First-principles data

## ordered Sn0.5Ge0.5Te, 2D sheet, isotropic in-plane strain of +1%
HSE06 results
calculated band gap: 1.1 eV

## tantalum mononitride (space group P6_3/mmc, No. 194), under biaxial strain of -4.5% in the (0001) plane, other dimensions fixed
r2SCAN results
calculated band gap: 0.0 eV
observed: unstrained TaN (ε, hexagonal, P-62m): band gap 0 eV (a metal, no gap)

## CsSnClIBr (space group P4/mmm, No. 123), uniaxial [100] strain of +2.4%
r2SCAN results
calculated band gap: 0.4 eV

## lithium manganese dioxide (space group Pmmn, No. 59)
PBEsol results
calculated band gap: 1.0 eV

## BN (space group Fmm2)
HSE06@PBE results
calculated band gap: 4.6 eV
observed: BN (phase not stated): band gap 5.9 eV (298 K)

## GeSnO3 (space group Amm2, No. 38)
GW (G₀W₀@PBE) results
calculated band gap: 2.1 eV

## YTaO4 (space group P-4m2), at 6 GPa
GW (G₀W₀@PBE) results
calculated band gap: 3.7 eV
observed: YTaO4 (phase not stated) at ambient pressure: optical gap 5.1 eV (absorbance spectrum)

## hexagonal GST147 (space group P-3m1, No. 164)
r2SCAN results
remark: doubtful: the gap is so narrow that the bands may be crossed or inverted
calculated band gap: 0.1 eV
observed: GeSb4Te7 (amorphous): optical gap 0.5 eV (film, optical transmission)

## ordered AlSb0.75As0.25 (space group P-43m, No. 215)
GW (G₀W₀@PBE) results
calculated band gap: 1.3 eV

## HgMn3Te4 (space group P-3m1, No. 164), FM
rSCAN results
calculated band gap: 0.0 eV

## PbAl2B2O7 (space group R32, No. 155)
LDA results
calculated band gap: 4.3 eV

## ordered Cd0.25Zn0.75S0.5Se0.5 (space group P3m1, No. 156)
r2SCAN0 results
calculated band gap: 2.8 eV